DFT results

[r2SCAN meta-GGA] α-quartz O2Si (space group P3_221), defect pair of silicon-site germanium and silicon-site tin (Ge_Si–Sn_Si): association energy for Ge_Si (q = 0) + Sn_Si (q = 0) → (Ge_Si-Sn_Si) (q = 0) (energy cost of separating the pair) = -0.01 eV, association energy for Ge_Si (q = 0) + Sn_Si (q = -1) → (Ge_Si-Sn_Si) (q = -1) (energy cost of separating the pair) = 0.14 eV
[PBE0] monoclinic HfO2 (space group P2_1/c), defect pair of oxygen-site fluorine and oxygen-site nitrogen (F_O–N_O): association energy for F_O (q = +1) + N_O (q = +4) → (F_O-N_O) (q = +5) (energy cost of separating the pair) = -0.73 eV, association energy for F_O (q = +1) + N_O (q = +2) → (F_O-N_O) (q = +3) (energy cost of separating the pair) = -0.32 eV, association energy for F_O (q = +1) + N_O (q = -1) → (F_O-N_O) (q = 0) (energy cost of separating the pair) = 0.37 eV, association energy for F_O (q = 0) + N_O (q = -1) → (F_O-N_O) (q = -1) (energy cost of separating the pair) = 0.24 eV
[PBE0] monoclinic O2Zr (space group P2_1/c), defect pair of oxygen-site carbon and oxygen-site nitrogen (C_O–N_O) (remark: the host may rearrange around C_O(+4); a level of C_O–N_O may be missing): association energy for C_O (q = +4) + N_O (q = -1) → (C_O-N_O) (q = +3) (energy cost of separating the pair) = 3.00 eV
[HSE06 hybrid DFT] Si, defect pair of a substitutional carbon atom and a substitutional tin atom (C_Si–Sn_Si): association energy for E_F at the VBM (energy cost of separating the pair) = 0.32 eV, association energy for E_F at midgap (energy cost of separating the pair) = 0.32 eV, association energy for E_F at the CBM (energy cost of separating the pair) = 0.32 eV, association energy for neutral pair from neutral constituents (energy cost of separating the pair) = 0.32 eV